Computed values

HfMoSe3Te [P3m1], Cr substituting for Mo, 1 in 4 | rev-vdW-DF2 (remark: doubtful) | density of states within about 0.4 eV of the Fermi level 0.459 states/eV per atom
In4Se3S [C2/m, monoclinic] | r2SCAN+D3(BJ) | hole mass (harmonic mean over directions) 0.264 m_e
shandite-type Pb2Pd3S2, point defect V_Pd^0, 28-atom cell, chemical potentials of the pure elements | DFT-PBE (remark: doubtful: it includes the strain energy of another functional's geometry) | formation energy 0.2 eV
MgV2O6 [C2/m], (110) surface, 12.7 Å film | DFT-PBE | computed band gap 2.5 eV
GeSi2N4 [Cc, monoclinic], point defect V_Si^0 (site 1 of 2), 28-atom cell, chemical potentials of the pure elements | DFT-r2SCAN (remark: doubtful: it includes the strain energy of another functional's geometry) | formation energy 10.2 eV
In3NPAs [P3m1, trigonal] | DFT-PBEsol | density of states within about 0.4 eV of the Fermi level 0.115 states/eV per atom
In2O3 [C2/m], (110) surface, 12.7 Å film | LAK | ionization energy 6.3 eV; vs expt.: In2O3 (Ia-3): ionisation energy 8.15 eV
AlGa3Te2SeS, sheet | PBE0@PBE | computed band gap 2.8 eV
Al3InO6 (aluminum indium oxide) [R3, rhombohedral], point defect Al_i^0, supercell of 40 atoms | vdW-DF-cx (remark: doubtful) | net spin moment of the cell 0.299 μB | largest spin moment on one atom 0.031 μB
SnSiGeC3 [Cm, monoclinic] | DFT-PBEsol | formation energy 0.4 eV/atom
GeP3 [R-3m, rhombohedral] | BLYP | density of states within about 0.4 eV of the Fermi level 0.208 states/eV per atom
CaMgF4 [P4/mmm] | DFT (LDA) (remark: doubtful: it includes the strain energy of another functional's geometry) | energy of mixing from CaF2 and MgF2 in the Fm-3m structure 41.98 meV/atom